Computed values

crystal; case; functional; remark; result
gaseous AlCl3(PMe3); name: trichloro(trimethylphosphine)aluminium; ωB97M-V//ωB97X-D3(BJ); "not checked against measurements; the ion is at best metastable; a dipole-bound anion wouldn't show in this basis"; AEA to a weakly bound anionic complex of fragments 0.00 eV
gaseous TeOCl; name: chlorooxotellurium; ωB97M-V//ωB97X-D3(BJ); a ground state's spin is unsure; EA (adiabatic) 2.23 eV
gaseous SnMe2(dmae); name: (2-dimethylaminoethoxo)dimethyltin; ωB97M-V//ωB97X-D3(BJ); not checked against measurements; electron affinity (adiabatic, anion rearranged) 1.77 eV
gaseous Al(allyl)Me2; name: (allyl)dimethylaluminium; B2GP-PLYP-D3(BJ)//ωB97X-D3(BJ); "not checked against measurements; the ion is at best metastable"; "EA (adiabatic) -0.10 eV; VDE of the anion 0.86 eV"
gaseous Ti(SiH3)(OMe)2; name: dimethoxo(silyl)titanium; ωB97M-V//ωB97X-D3(BJ); not checked against measurements; EA (adiabatic) 0.93 eV
gaseous GeMe3Cl; name: chlorotrimethylgermane; PBE0-D3(BJ)//ωB97X-D3(BJ); "not checked against measurements; the ion is at best metastable; a dipole-bound anion wouldn't show in this basis"; AEA to a weakly bound anionic complex of fragments -0.42 eV
gaseous Bi(NH2)3; name: triamidobismuth; PBE0-D3(BJ)//ωB97X-D3(BJ); "not checked against measurements; the ion is at best metastable; a dipole-bound anion wouldn't show in this basis"; EA (adiabatic) -0.02 eV
gaseous SnH3(NHMe); name: trihydrido(methylamido)tin; ωB97M-V//ωB97X-D3(BJ); "not checked against measurements; the ion is at best metastable"; "EA (adiabatic) -0.31 eV; VDE of the anion 1.08 eV"
gaseous NH2CHCH2NH2; -; ωB97M-V//ωB97X-D3(BJ); "not checked against measurements; the ion is at best metastable"; EA (adiabatic) -0.18 eV
gaseous CF3NF2; name: pentafluoromethylamine; CCSD(T)//ωB97X-D3(BJ); not checked against measurements; "adiabatic electron affinity (anion strongly elongated) 1.56 eV; VDE (anion optimizes to a highly stretched structure) 3.68 eV"
gaseous CH3CF2; name: 1,1-difluoroethyl radical; r2SCAN-D4//ωB97X-D3(BJ); this method's mean absolute error is over its lab check's limit; EA (adiabatic) 0.48 eV
gaseous RhF; name: rhodium monofluoride; CCSD(T)//ωB97X-D3(BJ); "not checked against measurements; a ground state's spin is unsure"; EA (adiabatic) 1.35 eV
gaseous Sn(NHMe); name: (methylamido)tin; ωB97M-V//ωB97X-D3(BJ); not checked against measurements; EA (adiabatic) 0.54 eV
gaseous TiCl(NMe2)2; name: chlorobis(dimethylamido)titanium; ωB97M-V//ωB97X-D3(BJ); "not checked against measurements; a ground state's spin is unsure"; "EA (adiabatic) 0.62 eV; VDE of the anion 1.04 eV"
gaseous Ni(OAc); name: (acetato)nickel; CCSD(T)//ωB97X-D3(BJ); "not checked against measurements; a ground state's spin is unsure"; "EA (adiabatic) 0.50 eV; VDE of the anion 1.09 eV"
gaseous SiCl(NEt2); name: chloro(diethylamido)silicon; ωB97M-V//ωB97X-D3(BJ); not checked against measurements; EA (adiabatic) 0.12 eV